DFT results

We ran DFT (PBEsol) on Zn substituting for Cu at the (211) twin boundary of θ-CuAl2 (areal solute density 1.36 atoms/nm²) (remark: not checked against measurements; may include another fault beside the boundary) and found that its segregation energy relative to the equivalent site in bulk CuAl2 (negative if bound), most stable site is -0.18 eV.